| Crystal | Symmetry | Case | Method | Remark | Result |
|---|---|---|---|---|---|
| single Cu adatom on the Ag(110) surface | - | - | transition-state theory on r2SCAN+rVV10 | this method missed its lab check on barriers; the prefactor is assumed, and may be tenfold off | per-path rate constant for adatom exchange with a surface atom at 25 °C 3.1e+07 s⁻¹; per-path rate constant for adatom exchange with a surface atom at 100 °C 3e+08 s⁻¹; per-path rate constant for adatom exchange with a surface atom at 250 °C 3.8e+09 s⁻¹; per-path rate constant for adatom exchange with a surface atom at 400 °C 1.6e+10 s⁻¹ |
| clean W(110) | - | surface W atom (bonded to 10 W, and to 2 C and Ni of the adsorbate; level with the adsorbate-free surface's top heavy atom) beside the adsorbed product of the step Ni(CO)4 → Ni(CO)3* + CO*, adsorbed at an areal density of 0.88/nm² | r2SCAN ΔSCF on r2SCAN+rVV10 geometries | its lab check passed, but had no case like this; the product may have lower forms | W 4f7/2 binding energy (referenced to the Fermi level, calibrated to one measured line) 31.12 eV; W 4f7/2 chemical shift referenced to the substrate's own W 4f7/2 line -0.27 eV; W 4f7/2 initial-state shift vs. the substrate line -0.20 eV; core-hole screening contribution to the W 4f7/2 BE shift relative to the substrate signal -0.07 eV |
| bare (100) face of Si with tilted dimers in p(2×2) periodicity | - | one impact of a neutral 25 eV C atom, 0 K slab, normal-incidence trajectory whose line lies 1.79 Å from one Si at the top and 0.84 Å from another Si 1.4 Å under the top | RPBE on r2SCAN geometries | not checked against measurements; not converged with the k-mesh; one trajectory, not a mean; too near zero to tell its sign | long-term energy change, relaxed C-bearing slab and sputtered species at rest, relative to the intact slab plus the free C projectile -0.26 eV |
| SiO₂-covered Si₃N₄ | - | Si dangling bond (backed by two N and one O) with As in place of the Si (charge -1; spin moment 1 μB; 0.1 Å into the amorphous Si3N4 from the interface; nearest its centre are As at 0.0 Å, N at 1.8 Å and O at 1.8 Å) in a stack | PBEsol on HSE06 geometries | atoms' shifts narrowly missed their lab check; one small model of the interface | initial-state N 1s binding energy shift due to the defect, for a single atom 1.8 Å from the defect centre -0.30 eV; initial-state O 1s binding energy shift due to the defect, for a single atom 1.8 Å from the defect centre -0.88 eV; initial-state Si 2p binding energy shift due to the defect, for a single atom 2.9 Å from the defect centre -0.68 eV; initial-state O 1s binding energy shift due to the defect, for a single atom 2.9 Å from the defect centre -0.44 eV; initial-state Si 2p binding energy shift due to the defect, for a single atom 3.0 Å from the defect centre -1.38 eV; initial-state O 1s BE shift due to the defect for the atom with the lower of 2 distinct values 3.1 Å from its center -0.50 eV |
| β-Ga₂O₃ | - | defect pair of a Sn-for-Ga substitution and a missing O atom (Sn(Ga)–v(O)), Ga site: 4-fold O coordination, mean distance 1.84 Å, O site: 3-fold Ga coordination, mean distance 1.91 Å, net moment 1 μB (q = +2) and 0 μB (q = +1), metastable geometry for q = +2 | DD-r2SCAN | one charge is never the lowest (negative U); the pair isn't bound at some charges; such values missed their lab check | photoluminescence linewidth at 0 K for recombination of a conduction-band electron with the defect in charge state +2 0.50 eV |
| diamond-cubic Ge | Fd-3m, #227 | defect pair of P at a substitutional site and a single vacancy (P(Ge)–v(Ge)), at the measured lattice, charge -3, C3v symmetry, local vibrational mode: the only one, 2-fold degenerate | r²SCAN | - | harmonic vibrational wavenumber 330 cm-1; ω_harm (64-site cell, 1 k-point) 341 cm-1 |
| amorphous In-Ga mixed oxide with a molar In-to-Ga ratio of 1:1 | - | Ga atom (neighbours O at 1.84, 1.84 and 1.91 Å; H at 1.61 Å; nearest metal Ga at 3.20 Å; 1.61 Å from the defect) at an O vacancy holding one H (charge 0; as H on metal; the missing O was bonded to 1 In and 2 Ga; nearest metals Ga at 1.8 Å, In at 2.1 Å, Ga at 2.8 Å, In at 3.5 Å and Ga at 3.7 Å) | LAK on r2SCAN geometries | not checked against measurements; a learned potential made the glass; it may ionize in a larger cell; the isotropic part lacks core polarization; this form is never the stable one in HSE06 | isotropic ⁶⁹Ga hyperfine interaction A_iso 37.3 MHz; ⁶⁹Ga hyperfine tensor eigenvalue closest to zero 31.9 MHz; ⁶⁹Ga HFC tensor principal value of intermediate magnitude 32.5 MHz; ⁶⁹Ga hyperfine tensor eigenvalue of greatest magnitude 47.6 MHz |
| bare cubic TaN(100), distorted | - | surface Ta atom (bonded to 5 N, and to N of the adsorbate; 0.5 Å below the adsorbate-free surface's top heavy atom; one of 3 alike) beside intact adsorbed Hf(NMe2)4, coverage 0.65 per nm² | r2SCAN ΔSCF on r2SCAN+rVV10 geometries | its lab check passed, but had no case like this; the thin slab distorts; the surface is metastable, as it has a lower form; the slab is probably too thin, so it may be 0.4 eV off | Ta 4f7/2 chemical shift referenced to the substrate's own Ta 4f7/2 line -0.10 eV; Ta 4f7/2 initial-state shift vs. the substrate line -0.18 eV; core-hole screening contribution to the Ta 4f7/2 BE shift relative to the substrate signal 0.08 eV |